DFT results

Q: What does DFT-PBEsol give for GeSi₂O₆ (space group C2, monoclinic)?
A: The lattice constant a is 8.659 Å, the lattice constant b is 4.922 Å, the lattice constant c is 5.506 Å, the density is 3.181 g/cm³, the mean distance to the nearest neighbour is 1.639 Å and the β of the conventional cell is 90.64 °.